Calculated properties

We ran HSE06-D3(BJ)//r²SCAN+rVV10 on the etch step Cl(g) → Cl (on its neighbour Si), with the surface's Si-Si parted (the first reaction of Cl• near the Si-Si dimer bond of (*O)(*Si)(*SiCl)SiCl; O inserted in one of its back bonds) on (2×1) Si(100) with Cl on every dimer atom, one each (1.18 nm² surface cell) (remark: not checked against measurements; without the halogen atom's spin-orbit coupling) and found that its reaction energy from the separated reactants to the product is -1.43 eV.
When gaseous Sn(NMe2)2 (name: bis(dimethylamido)tin) is calculated with CCSD(T)//ωB97X-D3(BJ) (remark: not checked against measurements), the ionization energy without geometry relaxation is 7.50 eV, the first adiabatic ionization energy is 7.18 eV, the vertical electron affinity (VEA) is 0.09 eV, the AEA is 0.45 eV and the vertical detachment energy of the anion is 0.73 eV.
We ran CCSD(T)//ωB97X-D3(BJ) on gaseous Si(CH2tBu)F3 (name: trifluoro(neopentyl)silane) (remark: not checked against measurements) and found that its ionization energy without geometry relaxation is 11.43 eV and its IE_ad (cation made up of loosely associated fragments) is 10.00 eV.
We ran r²SCAN+rVV10 on the reaction AlMe3 → AlMe2* + Me* (dissociative adsorption) on bare TiO2 anatase (101) (1.16 nm² supercell) (remark: so low a frequency is only rough) and found that its TS imaginary frequency (lower bound) is 114 1/cm.
We ran DFT (r2SCAN) on an Ag atom occupying a Mg lattice site in rock salt magnesia (charge -1, atom: Mg with 6 O at 1.95 to 2.12 Å, 4.3 Å from the defect) and found that its Mg Bader charge q (ground state) is 1.66 e and its shift in the QTAIM atomic charge of Mg from its value in the defect-free crystal is -0.01 e.
We ran r²SCAN+rVV10 on the reaction Hf-O + H2O → Hf-OH + H-O of one molecule with one Hf-O bond in amorphous phase of La2Hf2O7 (single site picked for low TS energy, d(Hf–O) = 2.03 Å, attacked Hf coordination 6 O, leaving O coordination 1 Hf + 3 La, angles to the bond at that O = 87°, 95°, 96°) (remark: this method missed its lab check on reaction energies; a learned potential made the glass; other bonds change too; the search is unsure in glasses with a metal; the molecule falls apart with no barrier; the attacked bond doesn't fully break; the energy may include a settling of the glass) and found that its ΔE_r with respect to the isolated gas molecule and the empty glass host (exothermic if < 0) is -0.62 eV.
We ran RPBE//r²SCAN+rVV10 on the etch step HCl(g) → Cl (on 1 Hf) + H (on 1 O), with the surface's Hf-F and Hf-F formed, and O-Hf and Hf-F parted (HCl splitting its H-Cl bond, starting over Hf and O) on fluorinated (-111)-oriented slab of monoclinic HfO2 with 18.3 × 10¹⁴ fluorine atoms per cm² (1.31 nm² surface cell) (remark: not checked against measurements; a higher saddle may lie on the way; the saddle covers only a later part of the step; the saddle covers only part of the step; the surface is metastable, as it has a lower form) and found that its reverse activation barrier, E_a,rev is -0.07 eV.
When an O atom (bonded to 3 In; 2.82 Å from the defect) at two interstitial H from a split H2 (charge 0; as one H on metal and a hydroxyl; the metals nearest to either H are Zn at 1.7 Å, In at 2.1 Å, In at 2.6 Å, In at 2.8 Å and In at 2.9 Å) in amorphous ternary oxide containing indium and zinc in a mole ratio of 2 to 1 is calculated with DFT (r2SCAN) (remark: such values missed their lab check; a learned potential made the glass), the electric quadrupole coupling constant C_Q of the O-17 nucleus is 5.11 MHz and the asymmetry η_Q of the quadrupole coupling tensor is 0.61.
When Hf0.5Zr0.5O2 in the polar orthorhombic Pca2_1 structure doped with Si at 6.25% of cation sites and containing uncompensated O vacancies at 1.56% of O sites (zero stress, one Hf15Zr15Si2O63 SQS supercell, coherent switching path through the t-phase) is calculated with HSE06 on r²SCAN+rVV10 geometries (remark: not checked against measurements; the tetragonal structure is distorted), the switching barrier E_b is 44.9 meV per formula unit.
We ran r²SCAN+rVV10 on one B atom on free-standing pristine monolayer 1H-WS2 (at the transition state for passing through) (remark: bonds of the sheet break open) and found that its distance from the centre plane of the sheet is 0.75 angstrom, its B Bader charge is 0.49 e, its PAW-sphere magnetic moment of B is 0.00 μB, its shortest guest–sheet B–S distance is 1.84 angstrom, its shortest guest–sheet B–W distance is 2.05 angstrom and its maximum atomic displacement in the sheet is 0.45 angstrom.
When an interstitial O atom in AlTi2N (P63/mmc) (H2O/H2 atmosphere at 1 bar per gas, in the absence of compound formation) is calculated with RPBE on rescaled r²SCAN geometries (remark: not checked against measurements; beyond the dilute limit, so only a formal value), the log10 of the equilibrium concentration of dissolved O in atoms per host atom at 100 °C is 8.6, the log10 of the equilibrium concentration of dissolved O in atoms per host atom at 400 °C is 3.6 and the log10 of the equilibrium concentration of dissolved O in atoms per host atom at 800 °C is 1.4.
We ran r²SCAN+rVV10 on a short-circuited Ir(001)/PbZr0.5Ti0.5O3(001)/Ir(001) capacitor with a tetragonal P4mm film (17-cation-plane film ending in (Zr,Ti)O2, chemically ordered alloy, fcc Ir lattice-matched to the film, atomically abrupt single-domain model) (remark: not checked against measurements; carriers spilled into the film in r2SCAN+rVV10, so barriers and fields reflect a pinned band edge, not the interface) and found that its P_z(E = 0) of the mid-film structure is 75.8 μC cm⁻² and its electric displacement at the centre of the film is 73.8 μC cm⁻².
When a Zn atom (bonded to 4 O; 3.56 Å from the defect) at interstitial H (charge +1; as a hydroxyl; nearest metals Ga at 2.4 Å, In at 2.5 Å, Ga at 2.5 Å, Ga at 2.8 Å and Ga at 3.0 Å) in non-crystalline In–Ga–Zn oxide with [In]:[Ga]:[Zn] = 2:3:1 is calculated with DFT (r2SCAN) (remark: such values missed their lab check; a learned potential made the glass; includes a lasting rearrangement of the glass), the ⁶⁷Zn quadrupole coupling C_Q (eQV_zz/h) is 11.4 MHz and the asymmetry η_Q of the quadrupole coupling tensor is 0.31.
We ran hybrid DFT (HSE06) on a defect pair of an O monovacancy and a F atom occupying an O lattice site in zircon-type ZrSiO4 (charge -2, spin 1/2, about Cs symmetry, nucleus: Zr with 6 O at 2.11 to 2.33 Å and 1 F at 2.26 Å, 3.38 Å from the atom with the most spin) and found that its Voronoi spin population of the atom is 0.021 electrons and its integrated d spin density inside the atomic PAW sphere is 0.012 electrons.
We ran r²SCAN+rVV10 on SiH3(NEt2) adsorbed on bare monoclinic ZrO2(-111) (intact molecule, surface coverage 0.75 nm^-2) and found that its total Bader charge summed over the adsorbate atoms, net of nuclear charge is 0.20 e and its vacuum level shift upon adsorption is -0.25 eV.
We ran DFT (r2SCAN) on an O atom (bonded to 2 In and 2 Ga; 3.00 Å from the defect) at interstitial H (charge -1; as H on metal; nearest metals In at 1.8 Å, Ga at 2.5 Å, Ga at 2.8 Å, Ga at 2.9 Å and Ga at 3.0 Å) in amorphous ternary oxide containing indium and gallium in a mole ratio of 2 to 1 (remark: not checked against measurements; a learned potential made the glass; usually not the lowest form at this charge; includes a lasting rearrangement of the glass; without the cell's charged background, about 0.2 eV higher per unit of positive charge; with the core hole its sign may differ) and found that its initial-state chemical shift of the O 1s binding energy from its mean in the defect-free film is 0.91 eV and its initial-state O 1s core-level binding energy shift relative to the same atom in the defect-free structure is 0.04 eV.